Computed values

- tetragonal strontium titanate, rhodium dopant on a titanium site (Rh_Ti), spin-polarized, total moment 1 μB at charge state 0 and 0 μB at charge state -1: HSE06 (remark: depends on the cell's size; may include a distortion of the host itself) trap level E_t − E_v (−1/0) 1.27 eV, trap depth E_c − E_t (−1/0) 2.09 eV
- hafnon (hafnium silicate), beryllium dopant on a hafnium site (Be_Hf): DD-RSH-CAM trap level E_t − E_v (+2/+3) 1.55 eV, trap depth E_c − E_t (+2/+3) 7.35 eV, trap level E_t − E_v (0/+2) 2.16 eV, trap depth E_c − E_t (0/+2) 6.73 eV